First-principles data

Q: What does HSE06 give for CaAuZn3(1 0 0) surface (I4mm, tetragonal) (8.1 Å thick) (remark: doubtful: it includes the strain energy of another functional's geometry)?
A: The specific surface energy is 0.85 J/m2.

Q: What does PET-MAD-S 1.6 (machine-learned potential) give for CsLiHgF6(11-20) surface (P312, trigonal) (5.5 Å thick) (remark: doubtful: the cells may differ in a second way, such as a distortion that only some of them made, so their differences needn't come from the stated change)?
A: The specific surface energy is 0.27 J/m2.

Q: What does HSE06 give for WMo2AlN4(11-20) surface (P3m1, trigonal) (7.4 Å thick) (remark: doubtful: it includes the strain energy of another functional's geometry)?
A: The specific surface energy is 1.21 J/m2.

Task: estimate the r2SCAN result for the (001) surface of CoPSe (Pbca) (11.1 Å film).
Answer: specific surface energy 0.68 J/m2

Q: What does r2SCAN+D3(BJ)-ATM+SOC give for Rb5H3Cl2(1 0 0) surface (C2/m, monoclinic) (6.2 Å thick) (remark: doubtful: it includes the strain energy of another functional's geometry)?
A: The specific surface energy is 0.35 J/m2.

Q: What does PBEsol give for Fe5Ir4(1 1 0) surface (I4/mmm, tetragonal) (11.0 Å thick)?
A: The specific surface energy is 3.05 J/m2.

Q: What does PBEsol give for the (10-11) surface of MnFe6Ge6 (P6/mmm) (7.5 Å film)?
A: The specific surface energy is 1.66 J/m2.

Q: What does PBEsol give for YbCeSe3(1 1 0) surface (Cmcm, orthorhombic) (11.4 Å thick)?
A: The specific surface energy is 0.84 J/m2.

Q: What does HSE06 give for Si2CGe(1 1 0) surface (Fmm2, orthorhombic) (13.0 Å thick) (remark: doubtful: it includes the strain energy of another functional's geometry)?
A: The specific surface energy is 1.18 J/m2.

Task: estimate the r2SCAN+SOC result for Ta2NbRu(1 1 0) surface (Fm-3m, cubic) (6.8 Å thick).
Answer: specific surface energy 2.77 J/m2

Task: estimate the HSE12s result for the (100) surface of Mg5Se4Te (I-4m2) (6.4 Å film) (remark: doubtful: it includes the strain energy of another functional's geometry).
Answer: specific surface energy 0.48 J/m2

Task: estimate the r2SCAN result for dicopper tin trisulfide(0 1 0) surface (Fdd2, orthorhombic) (17.1 Å thick).
Answer: specific surface energy 0.50 J/m2